Hf2Fe3Sn [P63/mmc], neutral Fe vacancy (V_{Fe}), 36-atom host supercell / r2SCAN+rVV10 (remark: doubtful) / net spin moment of the cell: 26.98 μB
Sr2Sb2O7 [Imma], N substituting for O (site 2 of 3), 1 in 28 / SOGGA11 / net spin moment of the cell: 1 μB / largest spin moment on one atom: 0.573 μB
melilite-type Sr2MnGe2OS6, substitutional Sb impurity at the Ge site (Sb_{Ge}), substituted fraction x = 1/8 / PBEsol (remark: not the ground state) / net spin moment of the cell: 19 μB / largest spin moment on one atom: 4.053 μB
Sr3ScRhO6 [R-3c], substitutional Na impurity at the Sr site (Na_{Sr}), substituted fraction x = 1/12 / r2SCAN / net spin moment of the cell: 1 μB / largest spin moment on one atom: 0.144 μB
ordered Mg0.75Zn0.25O [Cm], substitutional Li impurity at the Mg site (Li_{Mg}) (site 1 of 3), substituted fraction x = 1/12 / r2SCAN+D3(BJ) / net spin moment of the cell: 0.999 μB / largest spin moment on one atom: 0.163 μB
wurtzite InAs, substitutional Bi impurity at the In site (Bi_{In}), substituted fraction x = 1/18 / PBEsol (remark: doubtful) / net spin moment of the cell: 0.246 μB / largest spin moment on one atom: 0.029 μB
CsMnCrF6 [P312], neutral native Cr interstitial (Cr_{i}), 27-atom host supercell / vdW-DF-C09 / net spin moment of the cell: 30 μB / largest spin moment on one atom: 4.590 μB
GaSb, substitutional Ta impurity at the Ga site (Ta_{Ga}), doped with 12.5% tantalum / MS0 / net spin moment of the cell: 1.906 μB / largest spin moment on one atom: 1.079 μB
Ti4CrCN4 [R3m], neutral C interstitial, 40-atom cell / r2SCAN (remark: doubtful) / net spin moment of the cell: 9.497 μB
chalcopyrite-type CuPN2, substitutional Cr impurity at the P site (Cr_{P}), substituted fraction x = 1/8 / r2SCAN+rVV10 / net spin moment of the cell: 1 μB / largest spin moment on one atom: 1.417 μB
LuAlO3 [Imma], neutral Lu vacancy, 40-atom cell / WC / net spin moment of the cell: 3 μB / largest spin moment on one atom: 0.627 μB
Cs2CuAuCl2Br4 [I4/mmm], neutral Br vacancy (V_{Br}), 30-atom host supercell / r2SCAN / net spin moment of the cell: 1 μB / largest spin moment on one atom: 0.428 μB
Mg2HfO4 [Fd-3m], N substituting for O, 3.12% N / MS0 / net spin moment of the cell: 0.998 μB / largest spin moment on one atom: 0.553 μB
beta-MgMoO4, substitutional Cu impurity at the Mo site (Cu_{Mo}) (site 1 of 2), substituted fraction x = 1/4 / WC / net spin moment of the cell: 3 μB / largest spin moment on one atom: 0.588 μB
2H-NbSe2, substitutional Ru impurity at the Nb site (Ru_{Nb}), substituted fraction x = 1/8 / rVV10 (remark: doubtful) / net spin moment of the cell: 2.506 μB / largest spin moment on one atom: 0.308 μB
Ca5CoO6 [C2/m], F substituting for O (site 2 of 2), 1 in 18 / r2SCAN / net spin moment of the cell: 8 μB / largest spin moment on one atom: 2.630 μB
ordered Mg0.75Cd0.25S [P-43m], substitutional Ga impurity at the Cd site (Ga_{Cd}), substituted fraction x = 1/8 / r2SCAN (remark: doubtful: the moment doesn't fit the electron count, so bands are partly filled on this k-mesh) / net spin moment of the cell: 0.756 μB / largest spin moment on one atom: 0.219 μB
Ba3W2O9 [R-3m], Rb substituting for Ba (site 2 of 2), 1 in 6 / r2SCAN / net spin moment of the cell: 1 μB / largest spin moment on one atom: 0.174 μB
Ta2NbVO10 [Amm2], substitutional Mo impurity at the Ta site (Mo_{Ta}) (site 1 of 2), substituted fraction x = 1/4 / r2SCAN / net spin moment of the cell: 1 μB / largest spin moment on one atom: 0.250 μB
Ca2Al2O5 [Ima2], Na substituting for Ca, 1 in 8 / SCAN+rVV10 (remark: doubtful: the moment doesn't fit the electron count, so bands are partly filled on this k-mesh) / net spin moment of the cell: 0.786 μB / largest spin moment on one atom: 0.106 μB
SnSSe [P63mc], Ga substituting for Sn, 1 in 8 / LDA (remark: doubtful: the moment doesn't fit the electron count, so bands are partly filled on this k-mesh) / net spin moment of the cell: 0.774 μB / largest spin moment on one atom: 0.093 μB
ordered Mg0.5Hg0.25Zn0.25Te [P-4m2], substitutional Ga impurity at the Hg site (Ga_{Hg}), substituted fraction x = 1/4 / LDA (remark: doubtful) / net spin moment of the cell: 0.004 μB / largest spin moment on one atom: 0.000 μB
wolframite-type MgWO4 [P2/c], substitutional Rh impurity at the Mg site (Rh_{Mg}), substituted fraction x = 1/4 / r2SCAN+rVV10 / net spin moment of the cell: 1 μB / largest spin moment on one atom: 0.560 μB
SrZnSbF [P4/nmm], neutral native Zn interstitial (Zn_{i}), 32-atom host supercell / rMS-RPBEl (remark: doubtful) / net spin moment of the cell: 0.222 μB / largest spin moment on one atom: 0.044 μB
ordered Sn0.75Ge0.25S0.75Se1.25 [Pm], substitutional Ta impurity at the Sn site (Ta_{Sn}) (next to 2 S and 4 Se), substituted fraction x = 1/6 / TASK (remark: doubtful: the moment doesn't fit the electron count, so bands are partly filled on this k-mesh) / net spin moment of the cell: 0.550 μB / largest spin moment on one atom: 0.256 μB
La3SiN3O2 [Fmm2], substitutional F impurity at the O site (F_{O}) (14-fold site), substituted fraction x = 1/8 / HSE06 (remark: doubtful) / net spin moment of the cell: 0.000 μB / largest spin moment on one atom: 0.001 μB
Cs2SrCdCl6 [Fm-3m], neutral Cs vacancy (V_{Cs}), 30-atom host supercell / r2SCAN / net spin moment of the cell: 0.998 μB / largest spin moment on one atom: 0.074 μB
rock-salt CdS [Fm-3m], substitutional Sc impurity at the Cd site (Sc_{Cd}), substituted fraction x = 1/16 / HSE06 (remark: doubtful) / net spin moment of the cell: 0.000 μB / largest spin moment on one atom: 0.000 μB
Ba2HgS3 [Pnma], P substituting for S (site 3 of 3), 8.33% P / TASK / net spin moment of the cell: 1 μB / largest spin moment on one atom: 0.310 μB
CrGa3 [P42/mnm], neutral Ga-on-Cr antisite defect (Ga_{Cr}), 32-atom host supercell / PBEsol (remark: doubtful: the moment doesn't fit the electron count, so bands are partly filled on this k-mesh) / net spin moment of the cell: 0.586 μB / largest spin moment on one atom: 0.163 μB
ZnIn6GeN8 [Pm], Cd substituting for In (site 6 of 6), 1 in 12 / r2SCAN+D3(BJ)-ATM (remark: doubtful) / net spin moment of the cell: 0.156 μB / largest spin moment on one atom: 0.058 μB
BaZrAs2O8 [P-3], substitutional Si impurity at the As site (Si_{As}), substituted fraction x = 1/6 / TASK / net spin moment of the cell: 0.998 μB / largest spin moment on one atom: 0.464 μB